Simulation summary

Within r2SCAN+rVV10, a Cl atom (bonded to 4 Cu of the surface) of the adsorbed product of the step SiH2Cl2 → SiH2Cl* + Cl* on bare Cu(100) surface (coverage 0.99 per nm²) (remark: the product may have lower forms) is found to have a shortest Cl(adsorbate)–Cu(surface) bond length of 2.42 Å, a distance from Cl to the farthest surface Cu atom bonded to it of 2.48 Å and a z − z(top heavy atom of the adsorbate-free surface) of 1.7 Å.